Calculated properties

| crystal | case | theory | remark | ¹⁷O quadrupolar coupling constant C_Q [MHz] | EFG tensor asymmetry |
|---|---|---|---|---|---|
| amorphous InGaZnO₄ cooled from the melt at 270 K/ps | O atom (bonded to 1 In and 3 Zn; 3.70 Å from the defect) at an O vacancy holding one H (charge -1; as H on metal; the missing O was bonded to 2 In and 1 Ga; nearest metals Zn at 1.7 Å, In at 2.0 Å, In at 2.5 Å, Zn at 3.0 Å and Ga at 3.5 Å) | DFT-r2SCAN | such values missed their lab check; a learned potential made the glass; it may ionize in a larger cell; metals trap two of the electrons, and in HSE06 such forms are almost never as stable as charge +1 | 2.56 | 0.82 |